Simulation summary

[r²SCAN] amorphous phase of In-Ga-Zn-O with 1:4:1 cation stoichiometry, O atom (bonded to 1 In and 2 Ga; 3.88 Å from the defect) at interstitial H (charge -1; as a hydroxyl; nearest metals Ga at 2.3 Å, Ga at 2.4 Å, Ga at 2.6 Å, Ga at 2.7 Å and Ga at 2.8 Å) (remark: not checked against measurements; a learned potential made the glass; metals trap two of the electrons, and in HSE06 such forms are almost never as stable as charge +1; includes a lasting rearrangement of the glass; without the cell's charged background, about 0.2 eV higher per unit of positive charge; with the core hole its sign may differ): initial-state O 1s core-level shift (CLS) from the mean O binding energy in the defect-free film = -0.36 eV, initial-state oxygen 1s core-electron binding energy minus that of the same atom without the defect = -0.43 eV
[r²SCAN] amorphous Ga-Zn mixed oxide with a molar Ga-to-Zn ratio of 1:2, O atom (bonded to 1 Ga and 2 Zn; 3.75 Å from the defect) at an O vacancy (charge +2; the missing O was bonded to 4 Zn; nearest metals Zn at 2.4 Å, Zn at 2.5 Å, Zn at 2.7 Å, Zn at 2.8 Å and Zn at 3.2 Å) (remark: not checked against measurements; a learned potential made the glass; without the cell's charged background, about 0.2 eV higher per unit of positive charge; with the core hole its sign may differ): initial-state O 1s core-level shift (CLS) from the mean O binding energy in the defect-free film = -0.05 eV, initial-state oxygen 1s core-electron binding energy minus that of the same atom without the defect = 0.10 eV
[r²SCAN] amorphous Ga-Zn mixed oxide with a molar Ga-to-Zn ratio of 1:5, O atom (bonded to 1 Ga and 3 Zn; to 1 Ga and 2 Zn without the defect; 3.55 Å from the defect) at interstitial H (charge +1; as a hydroxyl; nearest metals Zn at 2.5 Å, Ga at 2.5 Å, Zn at 2.5 Å, Zn at 2.6 Å and Zn at 2.7 Å) (remark: not checked against measurements; a learned potential made the glass; without the cell's charged background, about 0.2 eV higher per unit of positive charge; with the core hole its sign may differ): initial-state O 1s core-level shift (CLS) from the mean O binding energy in the defect-free film = 0.01 eV, initial-state oxygen 1s core-electron binding energy minus that of the same atom without the defect = 0.23 eV
[r²SCAN] amorphous In-Ga mixed oxide with a molar In-to-Ga ratio of 1:5, O atom (bonded to 1 In and 2 Ga; 3.92 Å from the defect) at an O vacancy (charge +2; the missing O was bonded to 3 Ga; nearest metals Ga at 2.2 Å, Ga at 2.6 Å, Ga at 2.9 Å, Ga at 3.1 Å and Ga at 3.1 Å) (remark: not checked against measurements; a learned potential made the glass; without the cell's charged background, about 0.2 eV higher per unit of positive charge; with the core hole its sign may differ): initial-state O 1s core-level shift (CLS) from the mean O binding energy in the defect-free film = 0.41 eV, initial-state oxygen 1s core-electron binding energy minus that of the same atom without the defect = 0.49 eV
[r²SCAN] amorphous In-Ga mixed oxide with a molar In-to-Ga ratio of 1:2, O atom (bonded to 2 In and 1 Ga; 3.16 Å from the defect) at an O vacancy holding two H (charge +2; as one H on metal and a hydroxyl; the missing O was bonded to 1 In and 2 Ga; nearest metals Ga at 1.9 Å, In at 2.2 Å, Ga at 2.5 Å, Ga at 2.8 Å and Ga at 3.6 Å) (remark: not checked against measurements; a learned potential made the glass; without the cell's charged background, about 0.2 eV higher per unit of positive charge; with the core hole its sign may differ): initial-state O 1s core-level shift (CLS) from the mean O binding energy in the defect-free film = -0.31 eV, initial-state oxygen 1s core-electron binding energy minus that of the same atom without the defect = 0.17 eV
[r²SCAN] amorphous In-Zn mixed oxide with a molar In-to-Zn ratio of 2:1, O atom (bonded to 3 In and 1 Zn; 3.73 Å from the defect) at interstitial H (charge -1; as a hydroxyl; nearest metals In at 2.5 Å, Zn at 2.5 Å, In at 2.6 Å, In at 2.7 Å and In at 3.0 Å) (remark: not checked against measurements; a learned potential made the glass; it may ionize in a larger cell; metals trap two of the electrons, and in HSE06 such forms are almost never as stable as charge +1; without the cell's charged background, about 0.2 eV higher per unit of positive charge; with the core hole its sign may differ): initial-state O 1s core-level shift (CLS) from the mean O binding energy in the defect-free film = 0.24 eV, initial-state oxygen 1s core-electron binding energy minus that of the same atom without the defect = -0.01 eV
[r²SCAN] amorphous In-Zn mixed oxide with a molar In-to-Zn ratio of 1:5, O atom (bonded to 1 In and 3 Zn; 3.71 Å from the defect) at interstitial H (charge +1; as a hydroxyl; nearest metals Zn at 2.2 Å, Zn at 2.4 Å, Zn at 2.4 Å, Zn at 2.7 Å and In at 2.7 Å) (remark: not checked against measurements; a learned potential made the glass; includes a lasting rearrangement of the glass; without the cell's charged background, about 0.2 eV higher per unit of positive charge; with the core hole its sign may differ): initial-state O 1s core-level shift (CLS) from the mean O binding energy in the defect-free film = 0.18 eV, initial-state oxygen 1s core-electron binding energy minus that of the same atom without the defect = 0.14 eV
[r²SCAN] amorphous In-Ga-Zn oxide (In:Ga:Zn = 5:1:3), O atom (bonded to 2 In and 2 Zn; to 3 In and 1 Zn without the defect; 1.59 Å from the defect) at an O vacancy with one H 3.7 Å away (charge +1; as H on metal; the missing O was bonded to 3 In and 1 Zn; the metals nearest to the vacant site are Zn at 1.6 Å, In at 2.1 Å, In at 2.6 Å, Zn at 3.0 Å and In at 3.0 Å) (remark: not checked against measurements; a learned potential made the glass; without the cell's charged background, about 0.2 eV higher per unit of positive charge; with the core hole its sign may differ): initial-state O 1s core-level shift (CLS) from the mean O binding energy in the defect-free film = -0.25 eV, initial-state oxygen 1s core-electron binding energy minus that of the same atom without the defect = 0.05 eV